First-principles data

CoAl2 (Cmmm)
functional: MACE-MPA-0 (machine-learned potential)
mean atomic volume: 12.9 Å^3/atom